{"formula": "RbHS", "sg": "P21/m", "case": "neutral H vacancy defect (v_H), 36-atom cell", "xc": "DFT (PBEsol)", "average outward breathing displacement of the defect's nearest neighbours [angstrom]": -0.034, "max. displacement of host atoms [angstrom]": 0.060}
{"formula": "Cd3ZnSe2Te2", "sg": "Amm2", "case": "neutral Se vacancy (next to 2 Cd and 2 Zn), 32-atom cell", "xc": "DFT (r2SCAN)", "average outward breathing displacement of the defect's nearest neighbours [angstrom]": 0.021, "max. displacement of host atoms [angstrom]": 0.780}
{"formula": "BiNi2Y5", "sg": "Fmmm", "case": "neutral Bi vacancy defect (v_Bi), 32-atom cell", "xc": "DFT (r2SCAN)", "average outward breathing displacement of the defect's nearest neighbours [angstrom]": -0.002, "max. displacement of host atoms [angstrom]": 0.073}
{"formula": "Al3InP3Sb", "sg": "R3m", "case": "neutral In vacancy defect (v_In), 32-atom cell", "xc": "DFT (r2SCAN)", "average outward breathing displacement of the defect's nearest neighbours [angstrom]": -0.151, "max. displacement of host atoms [angstrom]": 0.232}
{"formula": "In3Pd12W", "sg": "P4/mmm", "case": "neutral Pd vacancy defect (v_Pd) (site 5 of 5), 32-atom cell", "xc": "DFT (r2SCAN)", "average outward breathing displacement of the defect's nearest neighbours [angstrom]": -0.030, "max. displacement of host atoms [angstrom]": 0.101}
{"formula": "RhNb5Ta2", "sg": "I4/mmm", "case": "neutral Ta vacancy defect (v_Ta), 32-atom cell", "xc": "DFT (r2SCAN)", "average outward breathing displacement of the defect's nearest neighbours [angstrom]": -0.039, "max. displacement of host atoms [angstrom]": 0.075}
{"formula": "NiLa2S", "sg": "Cmcm", "case": "neutral La vacancy defect (v_La) (7-fold site), 32-atom cell", "xc": "DFT (r2SCAN)", "average outward breathing displacement of the defect's nearest neighbours [angstrom]": 0.075, "max. displacement of host atoms [angstrom]": 0.188}
{"formula": "Cu2MgP2O8", "sg": "C2", "case": "neutral Cu vacancy defect (v_Cu) (site 1 of 2), 52-atom cell", "xc": "DFT (r2SCAN)", "average outward breathing displacement of the defect's nearest neighbours [angstrom]": -0.029, "max. displacement of host atoms [angstrom]": 1.665}
{"formula": "ordered Sn0.25Si0.25Ge0.5", "sg": "Pmc21", "case": "neutral Ge vacancy defect (v_Ge) (site 1 of 2), 32-atom cell", "xc": "DFT (r2SCAN)", "average outward breathing displacement of the defect's nearest neighbours [angstrom]": -0.264, "max. displacement of host atoms [angstrom]": 0.487}
{"formula": "Al2Au4ScMg", "sg": "R-3m", "case": "neutral Au vacancy defect (v_Au) (next to 4 Al, 6 Au, 1 Mg and 3 Sc), 32-atom cell", "xc": "DFT (r2SCAN)", "average outward breathing displacement of the defect's nearest neighbours [angstrom]": -0.068, "max. displacement of host atoms [angstrom]": 0.326}
{"formula": "Ir4Co", "sg": "C2/m", "case": "neutral Ir vacancy, 30-atom cell", "xc": "DFT (r2SCAN)", "average outward breathing displacement of the defect's nearest neighbours [angstrom]": -0.028, "max. displacement of host atoms [angstrom]": 0.080}
{"formula": "Ba3PbSn2O9", "sg": "P-3m1", "case": "neutral Sn vacancy, 30-atom cell", "xc": "DFT (r2SCAN)", "average outward breathing displacement of the defect's nearest neighbours [angstrom]": 0.106, "max. displacement of host atoms [angstrom]": 0.227}
{"formula": "LiCu3MnS4", "sg": "P-43m", "case": "neutral Li vacancy, 36-atom cell", "xc": "DFT (PBEsol)", "average outward breathing displacement of the defect's nearest neighbours [angstrom]": 0.014, "max. displacement of host atoms [angstrom]": 0.019}
{"formula": "Mn6HfGe6", "sg": "P6/mmm", "case": "neutral Ge vacancy defect (v_Ge) (site 3 of 3), 39-atom cell", "xc": "DFT (r2SCAN)", "average outward breathing displacement of the defect's nearest neighbours [angstrom]": 0.012, "max. displacement of host atoms [angstrom]": 0.485}
{"formula": "Al2InNiIr2Ti3", "sg": "Amm2", "case": "neutral Al-on-Ir antisite (Al_Ir), 27-atom cell", "xc": "DFT (r2SCAN)", "average outward breathing displacement of the defect's nearest neighbours [angstrom]": 0.036, "max. displacement of host atoms [angstrom]": 0.065}
{"formula": "NiO2F", "sg": "C2221", "case": "neutral Ni vacancy defect (v_Ni), 32-atom cell", "xc": "DFT (r2SCAN)", "average outward breathing displacement of the defect's nearest neighbours [angstrom]": 0.052, "max. displacement of host atoms [angstrom]": 0.128}
{"formula": "Ir2CaBaN2", "sg": "P-4m2", "case": "neutral Ir vacancy defect (v_Ir), 24-atom cell", "xc": "DFT (r2SCAN)", "average outward breathing displacement of the defect's nearest neighbours [angstrom]": 0.107, "max. displacement of host atoms [angstrom]": 0.162}
{"formula": "Ti3Ag4", "sg": "I4/mmm", "case": "neutral Ag-on-Ti antisite (next to 6 Ag and 8 Ti), 35-atom cell", "xc": "DFT (r2SCAN)", "remark": "doubtful", "average outward breathing displacement of the defect's nearest neighbours [angstrom]": 0.017, "max. displacement of host atoms [angstrom]": 0.061}
{"formula": "Cs2PtCl2Br2", "sg": "Pmm2", "case": "neutral Pt-on-Br antisite, 28-atom cell", "xc": "hybrid DFT (HSE06)", "average outward breathing displacement of the defect's nearest neighbours [angstrom]": -0.058, "max. displacement of host atoms [angstrom]": 0.081}
{"formula": "AlNb3C2N2", "sg": "P3m1", "case": "neutral N vacancy defect (v_N) (next to 3 Al and 1 Nb), 32-atom cell", "xc": "DFT (r2SCAN)", "average outward breathing displacement of the defect's nearest neighbours [angstrom]": -0.018, "max. displacement of host atoms [angstrom]": 0.128}
{"formula": "In5CsS8", "sg": "C2/m", "case": "neutral S vacancy defect (v_S) (site 2 of 4), 28-atom cell", "xc": "DFT (r2SCAN)", "average outward breathing displacement of the defect's nearest neighbours [angstrom]": -0.050, "max. displacement of host atoms [angstrom]": 0.914}
{"formula": "NiCo5Se8", "sg": "I-4m2", "case": "neutral Co vacancy defect (v_Co) (6-fold site), 28-atom cell", "xc": "DFT (r2SCAN)", "average outward breathing displacement of the defect's nearest neighbours [angstrom]": 0.056, "max. displacement of host atoms [angstrom]": 0.091}
{"formula": "W2NbVO10", "sg": "P4mm", "case": "neutral O vacancy defect (Va_O) (next to 1 V), 28-atom cell", "xc": "DFT (r2SCAN)", "average outward breathing displacement of the defect's nearest neighbours [angstrom]": 0.675, "max. displacement of host atoms [angstrom]": 0.675}
{"formula": "Rb2As3", "sg": "Fmmm", "case": "neutral As vacancy (site 2 of 2), 30-atom cell", "xc": "DFT (r2SCAN)", "average outward breathing displacement of the defect's nearest neighbours [angstrom]": -0.902, "max. displacement of host atoms [angstrom]": 1.464}